Calculated properties

## Mg6AgZn [I4/mmm]
DFT (r2SCAN) results
plasma frequency: 6.95 eV
rms Fermi velocity: 10.8 ×10⁵ m/s
resistivity times mean free path: 11.7 ×10⁻¹⁶ Ω m²
lowest plasma frequency: 6.69 eV
highest plasma frequency: 7.08 eV
resistivity times mean free path along best axis: 11.3 ×10⁻¹⁶ Ω m²

## ZrSnSb [Fddd]
DFT (r2SCAN) results
plasma frequency: 3.08 eV
rms Fermi velocity: 4.37 ×10⁵ m/s
resistivity times mean free path: 24.8 ×10⁻¹⁶ Ω m²
lowest plasma frequency: 2.53 eV
highest plasma frequency: 3.40 eV
resistivity times mean free path along best axis: 20.3 ×10⁻¹⁶ Ω m²

## Tl3Mn2I8 [C2/m]
r²SCAN+U+rVV10 results
plasma frequency: 1.11 eV
rms Fermi velocity: 2.56 ×10⁵ m/s
resistivity times mean free path: 105 ×10⁻¹⁶ Ω m²
lowest plasma frequency: 0.56 eV
highest plasma frequency: 1.42 eV
resistivity times mean free path along best axis: 68.7 ×10⁻¹⁶ Ω m²

## CaMgInSn [Pmmm]
DFT (r2SCAN) results
plasma frequency: 6.25 eV
rms Fermi velocity: 10.6 ×10⁵ m/s
resistivity times mean free path: 13.8 ×10⁻¹⁶ Ω m²
lowest plasma frequency: 5.64 eV
highest plasma frequency: 6.64 eV
resistivity times mean free path along best axis: 12.9 ×10⁻¹⁶ Ω m²

## Mg4Pd2Ga5 [P2/m]
DFT (r2SCAN) results
plasma frequency: 5.76 eV
rms Fermi velocity: 8.22 ×10⁵ m/s
resistivity times mean free path: 13.2 ×10⁻¹⁶ Ω m²
lowest plasma frequency: 4.89 eV
highest plasma frequency: 6.71 eV
resistivity times mean free path along best axis: 10.1 ×10⁻¹⁶ Ω m²

## LaPdPtIn [R3m]
DFT (r2SCAN) results
plasma frequency: 5.00 eV
rms Fermi velocity: 6.39 ×10⁵ m/s
resistivity times mean free path: 13.6 ×10⁻¹⁶ Ω m²
lowest plasma frequency: 3.48 eV
highest plasma frequency: 5.61 eV
resistivity times mean free path along best axis: 11.2 ×10⁻¹⁶ Ω m²

## Ti2Ge [P-62m]
DFT (r2SCAN) results
plasma frequency: 2.62 eV
rms Fermi velocity: 2.83 ×10⁵ m/s
resistivity times mean free path: 21.1 ×10⁻¹⁶ Ω m²
lowest plasma frequency: 1.57 eV
highest plasma frequency: 3.96 eV
resistivity times mean free path along best axis: 9.22 ×10⁻¹⁶ Ω m²

## MgPd2Au3 [P-1]
DFT (r2SCAN) results
plasma frequency: 6.00 eV
rms Fermi velocity: 8.64 ×10⁵ m/s
resistivity times mean free path: 12.3 ×10⁻¹⁶ Ω m²
lowest plasma frequency: 5.50 eV
highest plasma frequency: 6.46 eV
resistivity times mean free path along best axis: 11.0 ×10⁻¹⁶ Ω m²